Computed values

La2Mo2Al2C [C2/m] | BLYP | DOS within ~0.2 eV of E$_F$ 0.768 states/eV per atom